Simulation summary

formula & space group & case & method & result \\
\hline
GaFe$_{3}$Ta$_{2}$ & P6$_{3}$/mmc, No. 194 & (10$\bar{1}$0) surface plane, 4.2-Å-thick slab & DFT (PBEsol) & density of states within about 0.2 eV of the Fermi energy 1.332 states/eV per atom; spin polarization P close to the Fermi level -16.52 %; highest spin magnetic moment among all atomic sites 2.171 μ_B \\
CaCu2Si & R-3m & (10-10) surface, 5.9 Å film & r2SCAN meta-GGA & density of states within about 0.2 eV of the Fermi energy 0.462 states/eV per atom \\
Pt2Pd5 & C2/m & (001) surface, 12.2 Å film & DFT (PBEsol) & density of states within about 0.2 eV of the Fermi energy 1.937 states/eV per atom \\
Co$_{4}$FeGe & C2/m, No. 12 & (110) surface plane, 12.6-Å-thick slab & HSE06 hybrid DFT & density of states within about 0.2 eV of the Fermi energy 0.230 states/eV per atom; spin polarization P close to the Fermi level 12.96 %; highest spin magnetic moment among all atomic sites 3.186 μ_B \\